Calculated properties

We ran r²SCAN+U on a neutral Ni monovacancy (V_Ni) in double perovskite strontium nickel tungstate (space group I4/m) (under nickel-rich conditions) and found that its defect formation energy is 4.82 eV.
When YTa3N6 (space group Pmc2_1) is calculated with r²SCAN, the volume is 10.7 Å³ per atom.
When Ca2CdTe3 (space group Cc) is calculated with r²SCAN+rVV10, the volume is 40.5 Å³ per atom.
We ran the study of a defect (r²SCAN, against HSE06's band edges) on substitutional Sn on the Sb site (Sn_Sb) in LaMo2SbO9 (space group C2/c) and found that its defect's formation energy in mid-gap, under the growth that favours it is 1.34 eV.
We ran r²SCAN on NiAuSn2 (space group P-3m1) and found that its density is 10.48 g/cm³, its energy above competing phases is -23 meV/atom, its cohesive energy is 3.85 eV/atom and its states at Fermi level is 0.47 per eV per atom.
When arsenopyrite (iron sulfarsenide) is calculated with r²SCAN+rVV10, the density is 6.39 g/cm³, the energy above competing phases is -36 meV/atom and the cohesive energy is 4.09 eV/atom. Measurements on it find a density of 6.07 g/cm³ (arsenopyrite).
We ran r²SCAN+rVV10 on KLiBi2S4 (space group R-3m) and found that its shear modulus is 25 GPa and its Young's modulus is 64 GPa.
We ran r²SCAN on Zr5Sn3B (space group P63/mcm) and found that its bulk modulus is 116 GPa.
When monoclinic yttrium(III) oxide is calculated with HSE, the calculated least direct gap is 5.81 eV. In the lab, Y2O3 (cubic, Ia-3) shows a band gap of 5.6 eV.
When LiCu3TiSe4 (space group P-43m) is calculated with r²SCAN+rVV10, the bulk modulus is 52 GPa.
When the (100) surface of Ca5Ga2N4 (space group Cmce) is calculated with r²SCAN, the surface energy is 0.65 J/m².
When the (211) surface of B2 NiAl (space group Pm-3m) (slab: large) is calculated with r²SCAN, the adsorption energy of F by r2SCAN is -1.558 eV.